Computed values

1. AlN(0001) surface with three F atoms per four surface Al atoms: HSE06 ΔSCF on r2SCAN+rVV10 geometries (remark: its lab check passed, but had no case like this; the slab has an unscreened polarization field) N 1s core ionization energy at an interior site around 5 Å deep (from the vacuum level, calibrated to one experimental peak) 403.48 eV
2. a-SiO₂ functionalized with OH at 4.1 groups/nm², N atom (in a molecule with no bond to the surface; bonded to H and 2 C; accepting an H bond from O) of intact adsorbed HNMe2, coverage 0.69 per nm²: PBEsol ΔSCF on r2SCAN+rVV10 geometries (remark: its lab check passed, but had no case like this; one small patch, and a learned potential made the glass; the surface is metastable, as it has a lower form; at best metastable, as a reacted form is lower) N 1s binding energy (referenced to the vacuum level of the adsorbate-free surface, calibrated to one measured line) 405.94 eV
3. Si-terminated bare CoSi₂(111) surface (outermost trilayer Si-Co-Si), N atom (bonded to 2 C and Sn, and to Si of the surface; N-C 1.46 to 1.47 Å, N-Sn 2.46 Å, N-surface Si 1.86 Å; one of 2 alike) of intact adsorbed Sn(NMe2)4, coverage 0.91 per nm²: r2SCAN ΔSCF on r2SCAN+rVV10 geometries (remark: its lab check passed, but had no case like this; partly dissociated, with a bond stretched by over 18%; at best metastable, as a reacted form is lower) N 1s core-level binding energy relative to EF (calibrated against one experimental peak) 398.51 eV
4. amorphous HfO2 between TaN(001) electrodes, N atom (bonded to 6 Ta at 2.15 to 2.40 Å; 4.4 Å into the electrode from the electrode's outer plane) in a stack: r2SCAN ΔSCF (remark: atoms' shifts narrowly missed their lab check; one small model of the interface) N 1s core-level binding energy referenced to EF and calibrated against one experimental peak 397.92 eV, XPS binding-energy shift of N 1s referenced to the average line in the electrode's interior 0.04 eV
5. La₂O₃(0001) (hexagonal, hydroxylated, 10.0 OH/nm²), N atom (in C6H18HfN3; bonded to 2 C and Hf; accepting an H bond from O; one of 3 alike) of the adsorbed product of the step O-H* + Hf(NMe2)4 → O-Hf(NMe2)3* + HNMe2, coverage 0.83 per nm²: HSE06 ΔSCF on r2SCAN+rVV10 geometries (remark: its lab check passed, but had no case like this; one of several forms of this termination; the surface is metastable, as it has a lower form; the product may have lower forms; a little less sure, as it converged slowly) N 1s binding energy (referenced to the vacuum level of the adsorbate-free surface, calibrated to one measured line) 401.01 eV
6. 0.5 ML O(3-fold hollow)/Mo(110)-(2×1), N atom (bonded to 2 H and C, and to Mo of the surface) of intact adsorbed aniline, coverage 0.89 per nm²: r2SCAN ΔSCF on r2SCAN+rVV10 geometries (remark: its lab check passed, but had no case like this) N 1s core-level binding energy relative to EF (calibrated against one experimental peak) 400.21 eV
7. adsorbate-free Ir(111), N atom (in C9H17N2Zr; bonded to 2 C and Zr, and to Ir of the surface; one of 2 alike) of reacted ZrCp(NMe2)3 (split into C9H17N2Zr (on Ir) and C2H6N (on Ir)), coverage 0.98 per nm²: r2SCAN ΔSCF on r2SCAN+rVV10 geometries (remark: its lab check passed, but had no case like this; other products may be lower) N 1s core-level binding energy relative to EF (calibrated against one experimental peak) 398.64 eV
8. β-Si3N4(0001) with 6.0 NH2 and 6.0 NH per nm², N atom (in C7H13N2Zr; bonded to 2 H and Zr; donating an H bond to N) of the adsorbed product of the step N-Zr(C5H5)(NMe2)2* + NH3 → N-Zr(C5H5)(NH2)(NMe2)* + HNMe2 (earlier: ZrCp(NMe2)3 binds at N-H and loses NMe2 as HNMe2), coverage 0.67 per nm²: PBEsol ΔSCF on r2SCAN+rVV10 geometries (remark: its lab check passed, but had no case like this; the product may have lower forms) N 1s binding energy (referenced to the vacuum level of the adsorbate-free surface, calibrated to one measured line) 401.36 eV, N 1s binding energy shift relative to the substrate peak 0.81 eV